DFT results

At the r2SCAN+rVV10 level, tetrakis(ethylmethylamido)hafnium adsorbed on bare W(110) (1.13 nm² cell) (remark: crowded by its periodic images) shows a d(Hf_ads–W_surf), shortest of 3.00 angstrom, a d(N_ads–W_surf), shortest of 2.31 angstrom, a maximum fractional increase in the molecule's Hf-N bond length upon adsorption of 7 % and a net QTAIM (Bader) charge of the adsorbed species of -0.41 e.
At the r2SCAN+rVV10 on rev-vdW-DF2 geometries level, an ordered monolayer of the amine C4H11N (R-NH2 → RNH2*, R = butyl) on Cu(111) (clean surface) (remark: this kind of calculation missed its lab check; at one density or more, not every molecule is bonded to the surface) shows a surface coverage that minimizes the energy per molecule (out of 3.64, 4.55 and 5.21) of 3.64 molecules/nm².